First-principles data

| Formula | Case | Theory | Remark | Surface segregation energy from a substitutional site in bulk TiSi2 to the SiC fracture surface (negative if favorable) [eV] |
|---|---|---|---|---|
| C54 TiSi2(001)/3C-SiC(111) (Si-terminated) coincidence interface with Mo at a substitutional Si site | one solute atom per 0.59 nm², matched at 3:7 surface cells, rotated by 10.7°, SiC strained by 1.6% and 1%, with a the shortest axis and c the longest | DFT (r2SCAN) | not checked against measurements; an idealized interface, with no sites tried inside the SiC; includes a transfer of charge that parted faces wouldn't have | 0.28 |